Calculated properties

| crystal | space group | functional | result |
|---|---|---|---|
| Ca4AsBr5 | C2/m | HSE | computed least direct gap 2.69 eV; computed band gap with spin-orbit coupling 2.65 eV |
| FeSiO3 (ferrous metasilicate) | P2_1/c | r2SCAN+U | electrons per atom (filled shells, Fe 3d) 6.2; band centre from the valence band top (filled shells, Fe 3d) -3.51 eV; electrons per atom (filled shells, Si 3p) 0.9; band centre from the valence band top (filled shells, Si 3p) -6.72 eV; electrons per atom (filled shells, O 2p) 5.2; band centre from the valence band top (filled shells, O 2p) -5.01 eV |
| Hf6CN5 | C2/m | r²SCAN | elastic constant (C11) 496 GPa; elastic constant (C12) 151 GPa; elastic constant (C13) 170 GPa; elastic constant (C22) 496 GPa; elastic constant (C23) 176 GPa; elastic constant (C33) 471 GPa |
| Sr6CoRu2O12 | C2/m | r2SCAN+U | elastic constant (C46) 0.1 GPa |